Simulation summary

chalcopyrite CdSnP₂ (I-42d, no. 122), Ca replacing Cd (CaCd), 1/8 substitution / PBEsol / substitution energy E_sub -1.06 eV